Computed values

Ta2Ir2Au (space group P4/mbm) by vdW-DF3-opt2 => near-Fermi-level density of states (DOS, window half-width ≈ 0.4 eV) 0.613 states/eV per atom
C5Ta4W, thin (100)-oriented layer, about 14 Å thick ({211} on the underlying cubic axes), with V for the outermost Ta by HISS (remark: doubtful) => WF 4.33 eV
monoclinic AgCu8Pt3 (space group #12) by vdW-DF2 (remark: doubtful: it includes the strain energy of another functional's geometry) => formation energy per atom 0.01 eV atom⁻¹
triclinic Cd3Sb3Tl2 (space group #2), substitutional Ga on the Cd site (3-fold site), 1 in 12 by WC => calculated HOMO-LUMO energy gap ΔEHL 0.000 eV
rhombohedral Mg2PtSr (space group #160), substitutional Au on the Pt site, 1 in 8 by PBEsol => near-Fermi-level density of states (DOS, window half-width ≈ 0.4 eV) 0.558 states/eV per atom
tetragonal AgCu2PSe4 (space group #121), (100)-oriented surface, 8.6 Å film by r2SCAN => ionisation energy 5.34 eV
trigonal N2NbTa (space group #164), neutral N vacancy defect, 36-atom cell by r²SCAN+rVV10 => near-Fermi-level density of states (DOS, window half-width ≈ 0.4 eV) 0.358 states/eV per atom
rhombohedral O6PbSr4 (space group #167) by PBEsol => E_onset (α = 10 μm⁻¹) 3.014 eV, reflectivity at 589 nm 16.41 %, index of refraction n for 589 nm light 2.362, extinction coefficient at 589 nm 0.008, index of refraction n for 193 nm light 2.166, extinction coefficient at 193 nm 1.074
Rb2In2As2O (space group C2/m) by PBEsol (remark: doubtful) => ε∞ (isotropic average) 8.316, directionally averaged long-wavelength refractive index 2.884
tetragonal AgY4 (space group #87), substitutional Au on the Ag site, 1 in 5 by rev-vdW-DF2 => near-Fermi-level density of states (DOS, window half-width ≈ 0.4 eV) 1.335 states/eV per atom
monoclinic RuSe8Ta3 (space group #8), neutral Ru on the Se site (site 1 of 4), 24-atom cell by HSE06 => near-Fermi-level density of states (DOS, window half-width ≈ 0.4 eV) 0.379 states/eV per atom
triclinic Al8Co3Cu3 (space group #2), neutral Co vacancy defect (13-fold site), 28-atom cell by r2SCAN (remark: doubtful: the average over energy may be far from the value at the Fermi level itself, and can even change the other way) => near-Fermi-level density of states (DOS, window half-width ≈ 0.4 eV) 0.350 states/eV per atom
V2AuS4 (space group Imm2) by r2SCAN (remark: doubtful: two programs disagree under PBEsol) => extinction coefficient at 589 nm 2.435
Al2NP (space group P-4m2), O substituting for N, 1 in 8 by LDA => near-Fermi-level density of states (DOS, window half-width ≈ 0.4 eV) 0.064 states/eV per atom
Zr4NiCu (space group I422), (100) surface, 9.8 Å film by PBEsol => E_surf 2.00 J/m²
Ta8Ni (space group I4/mmm), (110) surface, 13.5 Å film by r2SCAN => E_surf 2.78 J/m²
tetragonal IrZr2 (space group #140), (101)-oriented surface, 10.6 Å film by LDA (remark: doubtful: it includes the strain energy of another functional's geometry) => E_surf 2.05 J/m²
cubic In7Ir3 (space group #229), neutral interstitial In, 40-atom cell by OFR2 => calculated HOMO-LUMO energy gap ΔEHL 0.000 eV
tetragonal Nb4Ta (space group #87) by HSE06 => near-Fermi-level density of states (DOS, window half-width ≈ 0.2 eV) 1.192 states/eV per atom
orthorhombic C2UW (space group #62), (001)-oriented surface, 5.5 Å film by LDA+SOC => near-Fermi-level density of states (DOS, window half-width ≈ 0.2 eV) 1.520 states/eV per atom
rhombohedral CrN5Ti2Zr2 (space group #160), neutral Zr vacancy defect (site 2 of 2), 40-atom cell by HSE06 => highest spin moment of any atom 2.583 Bohr magnetons
monoclinic BaO12Sr3Zr4 (space group #6), substitutional Sn on the Zr site (site 1 of 2), 1 in 8 by PBEsol => substitution energy 5.13 eV
orthorhombic AlLaPd4 (space group #65), neutral interstitial La, 36-atom cell by r²SCAN+SOC => near-Fermi-level density of states (DOS, window half-width ≈ 0.4 eV) 0.429 states/eV per atom
monoclinic Mo3S7TeV (space group #6), substitutional Sb on the S site (site 7 of 7), 1 in 14 by HISS => near-Fermi-level density of states (DOS, window half-width ≈ 0.4 eV) 0.193 states/eV per atom